Simulation summary

Crystal	Space group	System	Theory	Remark	Result
pentatitanium trisilicide	P63/mcm	Ru solute, rich limits set by the pure elements or spontaneous vacancies, ignoring other compounds	PBEsol on r²SCAN geometries	the same calculation in r2SCAN missed its lab check	equilibrium activation energy of diffusion by Ti vacancies, from its most stable site (Ti-rich) 6.11 eV; equilibrium activation energy of diffusion by Ti vacancies, from its most stable site (Si-rich) 4.53 eV
titanium nitride	Fm-3m	Fe solute, rich limits set by the pure elements or spontaneous vacancies, ignoring other compounds	PBEsol on r²SCAN geometries	the same calculation in r2SCAN missed its lab check	equilibrium activation energy of diffusion by Ti vacancies, from its most stable site (Ti-rich) 5.65 eV; equilibrium activation energy of diffusion by N vacancies, from its most stable site (Ti-rich) 3.20 eV; equilibrium activation energy of diffusion by Ti vacancies, from its most stable site (N-rich) 3.11 eV; equilibrium activation energy of diffusion by N vacancies, from its most stable site (N-rich) 10.82 eV